DFT results

When Bi1 Ho1 O1 Zn1 (#129) (temperature: 300) is calculated with scattering in proportion to the density of states in r²SCAN with spin-orbit coupling, the Seebeck coefficient without doping at 300 K, with scattering in proportion to the density of states is 25 μV/K.

When TbAs (Fm-3m) is calculated with scattering in proportion to the density of states in r²SCAN with spin-orbit coupling, the Seebeck coefficient without doping at 300 K, with scattering in proportion to the density of states is -6 μV/K, the Seebeck coefficient with 10²⁰ electrons per cm³ at 300 K, with scattering in proportion to the density of states is -7 μV/K and the Seebeck coefficient with 10²⁰ holes per cm³ at 300 K, with scattering in proportion to the density of states is -5 μV/K.

We ran scattering in proportion to the density of states in r²SCAN with spin-orbit coupling on Au1 Cl1 Te2 (#63) (temperature: 300) and found that its Seebeck coefficient without doping at 300 K, with scattering in proportion to the density of states is 51 μV/K.

We ran scattering in proportion to the density of states in r²SCAN with spin-orbit coupling on Nb1 Ru2 Tb1 (#225) (temperature: 300) and found that its Seebeck coefficient without doping at 300 K, with scattering in proportion to the density of states is 3 μV/K.

When Ca1 Hg1 Sn1 (#186) (temperature: 300) is calculated with scattering in proportion to the density of states in r²SCAN with spin-orbit coupling, the Seebeck coefficient without doping at 300 K, with scattering in proportion to the density of states is 25 μV/K.

We ran scattering in proportion to the density of states in r²SCAN with spin-orbit coupling on Bi2 Sb2 Se3 (#166) (temperature: 300) and found that its Seebeck coefficient without doping at 300 K, with scattering in proportion to the density of states is -28 μV/K.

We ran scattering in proportion to the density of states in r²SCAN with spin-orbit coupling on As1 La4 P3 (#221) (temperature: 300) and found that its Seebeck coefficient without doping at 300 K, with scattering in proportion to the density of states is -98 μV/K.